DFT results

1. amorphous InGaZnO4, O atom (bonded to 2 In and 2 Ga at 1.88 to 2.38 Å), defect-free, quenched sample 6: r2SCAN (remark: such values missed their lab check; a learned potential made the glass) ¹⁷O quadrupolar coupling constant C_Q -3.30 MHz, EFG tensor asymmetry 0.62